an O vacancy with added H near the interface of amorphous HfO2 on amorphous InGa3Zn2O8 (1.4 Å into the amorphous InGa3Zn2O8 from interface 1) was studied in DFT (r2SCAN) (remark: one site in one model; includes a wider rearrangement of the stack; a lower structure may be missing; the passivant doesn't stay bonded at the defect; its depth differs with its charge; not checked against measurements), where its energy released on binding a free H atom, with the Fermi level at the valence-band maximum of amorphous InGa3Zn2O8 equals 4.55 eV, its E_b(H) at E_F = midgap of a-InGa3Zn2O8 (vs. free H atom, E_b > 0 means bound) equals 3.70 eV and its binding energy E_b referenced to an isolated H atom, positive for a bound state, for the Fermi level at the conduction band minimum of amorphous InGa3Zn2O8 equals 2.84 eV. Within r2SCAN+rVV10, the band of the rock of CH3 bonded to N (mixed with the symmetric N-C stretch of CH3 bonded to N; the 5th highest in wavenumber of 5 such; one mode per cell) at the reacting site after the step O-H* + SiMe2(NMe2)2 → O-SiMe(NMe2)2* + CH4 on low-cristobalite SiO2(101) (single-silanol coverage: 4.9 nm⁻²) (1.6 nm² cell) (remark: the product may have lower forms) is found to have an assigned motion's contribution to the vibrational band of 37 %. Pyridine adsorbed on a-HfO2 with a surface OH coverage of 6.7 per nm² (1.19 nm² cell) was studied in r2SCAN+rVV10 (remark: one patch of a glass that a learned potential made), where its adsorption-induced change in cell dipole moment, positive with the positive end outward equals 0.26 e Å, its zero-point vibrational energy correction to E_ads equals 0.06 eV and its entropy change on adsorption (harmonic approximation, 250 °C, 1 bar) equals -169 J/(mol K). F interstitial in amorphous In-Ga-Zn-O (In:Ga:Zn = 10:1:1) (charge -1, as a fluoride ion, with F bonded to Zn at 1.98 Å, In at 2.22 Å, In at 2.54 Å) was studied in DFT (r2SCAN) (remark: a learned potential made the glass), where its wavenumber of the highest harmonic normal mode of the defect in a frozen host equals 409 cm-1 and its Bader charge on that F atom equals -0.79 e. the surface reaction COOH(a) → CO(a) + OH(a) over Ni-terminated Ni2Si(100) (δ phase, axes b < a < c) was studied in r2SCAN+rVV10//rev-vdW-DF2 (remark: the same calculation in rev-vdW-DF2 missed its lab check), where its energy barrier for the surface reaction from the adsorbed initial state equals 0.29 eV. the decomposition of surface-bound SiI3CH3 to surface-bound CH3 and SiI3 on silicon-terminated tetragonal MoSi2(112) was studied in optB88-vdW//rev-vdW-DF2 (remark: the same calculation in rev-vdW-DF2 missed its lab check; the surface itself rearranges; only an estimate, as no saddle converged; further bonds break past the saddle), where its energy barrier for the surface reaction from the adsorbed initial state equals 0.35 eV and its E_TS − E(gas-phase reactant) equals -0.54 eV. the dissociation step *CCC → *C2 + *C on the (110) facet of Mo was studied in harmonic transition-state theory on rev-vdW-DF2 (remark: this method missed its lab check on barriers), where its log10 of the forward rate constant in s⁻¹ at 200 °C equals 4.2, its log10 of the forward rate constant in s⁻¹ at 300 °C equals 5.8, its log10 of the forward rate constant in s⁻¹ at 400 °C equals 6.9 and its lg(k_rev/s⁻¹) at 300 °C, site-normalised, unit coverages equals -1.2. the gas-phase dissociative electron attachment e⁻ + InMe(O2CH) → In(O2CH)⁻ + CH3 was studied in PBE0-D3(BJ)//ωB97X-D3(BJ) (remark: not checked against measurements), where its thermochemical reaction threshold ΔE(0 K) equals 0.36 eV. An O atom (bonded to 3 In and 1 Zn; to 4 In without the defect; 3.63 Å from the defect) at interstitial H (charge -1; as a hydroxyl; nearest metals Zn at 2.2 Å, In at 2.6 Å, Zn at 2.9 Å, In at 3.1 Å and In at 3.1 Å) in a-InZnO (In:Zn = 2:1) was studied in DFT (r2SCAN) (remark: such values missed their lab check; a learned potential made the glass; the structure isn't a minimum in HSE06; it may ionize in a larger cell; metals trap two of the electrons, and in HSE06 such forms are almost never as stable as charge +1; includes a lasting rearrangement of the glass), where its NQCC C_Q for ¹⁷O equals 2.34 MHz and its asymmetry η_Q of the quadrupole coupling tensor equals 0.68. Within PBEsol on HSE06 geometries, Cu on the Al site (Cu_Al) in sapphire (alumina) (charge 0, spin 1, about C3 symmetry, nucleus: O with 4 Al at 1.86 to 1.97 Å, 4.66 Å from the atom with the most spin, mean of 3 alike) is found to have an isotropic part of the ¹⁷O hyperfine tensor of -1.12 MHz, an electron–nuclear dipolar coupling constant T for ¹⁷O (A∥ = A_iso + 2T) of -1.19 MHz, a C_Q(¹⁷O) of 2.12 MHz and a N↑ − N↓ in the atom's Voronoi cell of 0.013 electrons. Within r2SCAN on HSE06 geometries, Hf on In's site next to a vacancy of Ga in InGaZnO4 in P2/m (Ga and Zn ordered in rows, charge -1, spin 1/2, on the In site with 6 O at a mean 2.19 Å, about C1 symmetry, nucleus: In with 6 O at 2.13 to 2.22 Å, 4.87 Å from the atom with the most spin) (remark: the isotropic part lacks core polarization) is found to have an isotropic part of the ¹¹⁵In hyperfine interaction of -7.31 MHz and an anisotropic ¹¹⁵In hyperfine interaction constant b (A∥ = a + 2b) of 0.34 MHz. Cl at the Ir Σ11 (113) symmetric tilt GB with [1-10] tilt axis (fcc) (one solute atom per 0.86 nm²) was studied in RPBE (remark: only its sign in r2SCAN was checked against measurements), where its Rice-Wang change in cleavage work per impurity atom (negative when embrittling), impurity left in place on cleavage equals -5.11 eV. Within DD-RSH-CAM, Cu on the Ge site (Cu_Ge) in triclinic ordered GeSe0.75S0.25 in P-1 (an ordered alloy, on the 2i site with 1 S + 2 Se neighbours at a mean 2.53 Å) (remark: this method missed its lab check) is found to have a most positive stable charge of 0.00 e and a minimum stable charge state of -1 e. Within ωB97X-D3(BJ), gaseous Mo(NtBu)H2⁻ (quartet, anion of: (tert-butylimido)dihydridomolybdenum) is found to have a Mo–N distance of 1.776 angstrom, a distance from central Mo to ligand H of 1.808 angstrom, a H-Mo-H bond angle of 110 ° and an angle subtended at Mo by H and N of 118 °. Within PBE0-D3(BJ)//ωB97X-D3(BJ), the gas-phase reaction MoH2Cp2 + SiH3OSiOSiH3 → MoH(SiH(OSiH3)2)Cp2 (second reactant: a molecular model of a twofold Si, which is a silylene; surface modeled: silica) (remark: not checked against measurements) is found to have a H(products) − H(reactants) at 298 K of -205.0 kJ mol⁻¹. a 6-layer stack of H-MoTe2 in AbA BcB CaC AbA BcB CaC stacking (sites lettered from the bottom, anions in capitals) was studied in rev-vdW-DF2 (remark: not checked against measurements), where its V_2 − V_1 (mean electrostatic potential at each layer's atoms, layers numbered from the bottom) equals -47.7 mV, its V_3 − V_2 (mean electrostatic potential at each layer's atoms, layers numbered from the bottom) equals -58.7 mV, its V_4 − V_3 (mean electrostatic potential at each layer's atoms, layers numbered from the bottom) equals -58.6 mV, its V_5 − V_4 (mean electrostatic potential at each layer's atoms, layers numbered from the bottom) equals -58.7 mV and its V_6 − V_5 (mean electrostatic potential at each layer's atoms, layers numbered from the bottom) equals -65.7 mV. The reaction Si-C + H2O → Si-OH + H-C of one molecule with one Si-C bond in amorphous silicon oxycarbide with 9% C and no H (modelled as Si42C10O64) (at one 1.89 Å bond picked as typical, with the attacked Si bonded to 3 O and 1 C, and the leaving C to 4 Si at angles of 107°, 114° and 117° to the bond) was studied in r2SCAN+rVV10 (remark: this method missed its lab check on reaction energies; the glass is a bond-switching model), where its Gibbs free energy of reaction at 25 °C with each gas at 1 bar equals 1.33 eV, its Gibbs free energy of reaction at 400 °C with each gas at 1 bar equals 1.99 eV and its Gibbs free energy of reaction at 900 °C with each gas at 1 bar equals 2.83 eV. a 5-layer stack of WSe2 in AbA CaC BcB AbA BaB stacking (sites lettered from the bottom, anions in capitals) was studied in rev-vdW-DF2 with spin-orbit coupling (remark: not checked against measurements), where its energy of the valence band top at K measured from the vacuum level above equals -4.926 eV, its layer-resolved VBM weight (layer 1, numbered bottom to top) equals 99 %, its layer-resolved VBM weight (layer 2, numbered bottom to top) equals 1 %, its layer-resolved VBM weight (layer 3, numbered bottom to top) equals 0.00 %, its layer-resolved VBM weight (layer 4, numbered bottom to top) equals 0.00 % and its layer-resolved VBM weight (layer 5, numbered bottom to top) equals 0.00 %. Within scalar-relativistic r2SCAN, an isolated neutral F–Rh atom pair (lowest electronic state found, spin-unrestricted) is found to have an expectation value of the S² operator with the atoms 1.1 Å apart of 2.02, an expectation value of the S² operator with the atoms 1.2 Å apart of 2.02, an expectation value of the S² operator with the atoms 1.3 Å apart of 2.02, an expectation value of the S² operator with the atoms 1.4 Å apart of 2.02, an expectation value of the S² operator with the atoms 1.5 Å apart of 2.02 and an expectation value of the S² operator with the atoms 1.6 Å apart of 2.02. Within transition-state theory on r2SCAN+rVV10, a single Ru adatom at an A step (with a square microfacet) of Cu(111) (remark: this method missed its lab check on barriers; the adatom is metastable, as it's lower once it enters or rearranges the surface; the prefactor is assumed, and may be tenfold off) is found to have a step-down rate per path via exchange with a step-edge atom at 25 °C of 5.4e+09 s⁻¹, a step-down rate per path via exchange with a step-edge atom at 100 °C of 1.7e+10 s⁻¹ and a step-down rate per path via exchange with a step-edge atom at 250 °C of 6e+10 s⁻¹. Within hybrid DFT (HSE06), tetragonal LiPd2Tl in I4/mmm (r2SCAN structure) is found to have a product of bulk resistivity and electron mean free path for current along a, with constant mean free path of 17.5 ×10⁻¹⁶ Ω m², a resistivity–mean free path product for transport along c, constant-λ approximation of 7.76 ×10⁻¹⁶ Ω m² and a ρ_0λ from the directionally averaged conductivity in the constant-mean-free-path approximation of 12.3 ×10⁻¹⁶ Ω m². the reaction Ni(acac)* → Ni* + acac* on Al/Ni-terminated NiAl(110) (acac: acetylacetonate) was studied in RPBE//rev-vdW-DF2, where its energy barrier for the surface reaction from the adsorbed initial state equals 0.93 eV. the (110) face of tungsten with one magnesium atom incorporated substitutionally in its first atomic layer was studied in rev-vdW-DF2, where its h_Mg above the clean-surface top atomic plane equals 0.61 angstrom, its Δr(Mg) relative to the lattice site equals 0.61 angstrom, its shortest Mg–W distance equals 2.90 angstrom, its Bader effective charge of Mg equals 1.34 e and its maximum atomic displacement d_max in the host equals 0.09 angstrom. Within hybrid DFT (HSE06), the Ru interstitial (Ru_i) in diamond cubic silicon (charge +1, spin 1/2, about D2d symmetry, nucleus: Si with 4 Si at 2.35 to 2.36 Å, 4.53 Å from the atom with the most spin, mean of 4 alike) (remark: the isotropic part lacks core polarization) is found to have a ²⁹Si isotropic hyperfine coupling constant of -18.9 MHz and an anisotropic ²⁹Si hyperfine constant b (A∥ = a + 2b) of -2.22 MHz. Within rev-vdW-DF2 on r2SCAN+rVV10 geometries, one Ca atom on a free-standing 1H-MoS2 monolayer with an S tetravacancy, two adjacent sites vacant in both the top and bottom faces (remark: the same calculation in r2SCAN+rVV10 missed its lab check; a lower state that displaces an atom of the sheet isn't counted) is found to have a binding strength at the deepest site, measured from the isolated atom (positive if bound) of 3.85 eV and a most favorable site energy, adatom on the perfect sheet as reference of -2.50 eV. Within PBE0-D3(BJ) on r2SCAN+rVV10 geometries, the reaction Si-O + NH3 → Si-NH2 + H-O of one molecule with one Si-O bond in amorphous Si2N2O (at one 1.63 Å bond picked for a low transition state, with the attacked Si bonded to 3 O and 1 N, and the leaving O to 2 Si at an angle of 122° to the bond) (remark: the same calculation in r2SCAN+rVV10 missed its lab check on reaction energies; a learned potential made the glass; the attacked bond doesn't fully break) is found to have a Δ_rE relative to the infinitely separated molecule and glass, negative if exoergic of -0.03 eV. gaseous MgClBr (name: bromochloromagnesium) was studied in PBE0-D3(BJ)//ωB97X-D3(BJ) (remark: not checked against measurements), where its adiabatic ionization potential equals 10.52 eV, its vertical electron affinity equals 0.60 eV, its adiabatic electron affinity (AEA) equals 1.21 eV and its vertical photodetachment energy of the anion equals 1.96 eV. A Zn atom (neighbours O at 1.86, 1.93 and 2.20 Å; nearest metal Ga at 2.62 Å; 1.65 Å from the defect) with the most spin in its sphere at an O vacancy (charge +1; the missing O was bonded to 1 Ga and 2 Zn; nearest metals Zn at 1.6 Å, Ga at 2.0 Å, Zn at 2.2 Å, Ga at 3.2 Å and In at 3.6 Å) in amorphous InGaZnO_x (In/Ga/Zn molar ratio 1/4/1) was studied in LAK on r2SCAN geometries (remark: a learned potential made the glass; this form is never the stable one in HSE06), where its local s spin magnetization inside the PAW sphere equals 0.079 electrons, its on-site p spin magnetisation within the PAW radius equals 0.076 electrons and its net spin of d character in the atom's projector augmented-wave sphere equals 0.003 electrons. the cleavage of the Si–H bond in the SiGe cluster model Si(GeH3)(SiH3)2–H by HF in aqueous solution (3 further explicit waters, etchant at 1 mol/L, associative path) was studied in r2SCAN-D4/SMD//B3LYP-D4 (remark: this method missed its lab check; in ωB97M-V/SMD it lies below a neighboring minimum, so is no barrier from that side), where its Gibbs energy change at 25 °C on going from the separated reactants to transition state 1 (Si-F formation accompanied by 2 H transfers) equals 72.9 kJ mol⁻¹. Within DFT (r2SCAN), Co in solid solution in hexagonal NbN (niobium nitride) in P-6m2 (rich limits set by the pure elements or spontaneous vacancies, ignoring other compounds) (remark: not checked against measurements) is found to have a Nb-rich equilibrium activation enthalpy of interstitial diffusion, with its most stable site as the zero of energy of 6.16 eV and a N-rich equilibrium activation enthalpy of interstitial diffusion, with its most stable site as the zero of energy of 8.82 eV. gaseous HOBr (name: hypobromous acid) was studied in binary-encounter-Bethe (BEB) theory on Hartree-Fock orbitals with an ωB97M-V threshold (remark: not checked against measurements), where its electron-impact total ionization cross section (TICS) at 100 eV equals 5.49 Å², its electron-impact total ionization cross section (TICS) at 200 eV equals 4.38 Å², its electron-impact total ionization cross section (TICS) at 500 eV equals 2.58 Å² and its electron-impact total ionization cross section (TICS) at 1000 eV equals 1.57 Å². the oxygen monovacancy in the near-interface region of HfO2/SiO2 on (001) Si0.75Ge0.25 under Si-matched in-plane strain (2.2 Å into the amorphous SiO2 from interface 1, the upper (001) face of Si0.75Ge0.25 against SiO2, at a site bonded to 2 Si) was studied in hybrid DFT (HSE06) (remark: one site in one model; shallow levels aren't counted), where its stable charge state for E_F from E_V to E_C in Si0.75Ge0.25 equals 0.00 e.